{"formula": "moly disilicide (MoSi2)", "sg": "I4/mmm, No. 139", "case": "neutral V_Si", "xc": "RPBE on r²SCAN geometries", "remark": "not checked against measurements; may not be converged with the cell's size", "formation energy (against bulk Si) [eV]": 2.15}
{"formula": "gaseous Mo(O)HCl", "case": "name: chlorohydridooxomolybdenum", "xc": "ωB97X-D3(BJ)", "Mo-O distance [Å]": 1.643, "Mo-H distance [Å]": 1.721, "Mo-Cl distance [Å]": 2.277, "Cl-Mo-H angle [degrees]": 120, "Cl-Mo-O angle [degrees]": 128, "H-Mo-O angle [degrees]": 112}
{"formula": "bare Si(100), with buckled dimers (p(2×2))", "case": "reaction ZrCl4 → ZrCl3* + Cl* (dissociative adsorption), 1.18 nm² cell", "xc": "rev-vdW-DF2//r²SCAN+rVV10", "remark": "not checked against measurements", "adsorption energy before reaction (negative if bound) [eV]": -1.57, "reaction energy (from the separated reactants to the product) [eV]": -1.56, "reaction energy (from the separated reactants to the product, at the best site found) [eV]": -2.15}
{"formula": "gaseous InMe2F⁻", "case": "doublet, anion of: fluorodimethylindium", "xc": "ωB97X-D3(BJ)", "Hirshfeld charge on the In atom [e]": 0.16, "Hirshfeld charge on each methyl ligand [e]": -0.34, "Hirshfeld charge on the F atom [e]": -0.48, "Hirshfeld spin population on the In atom": 0.73, "Hirshfeld spin population on each methyl ligand": 0.12, "Hirshfeld spin population on the F atom": 0.03}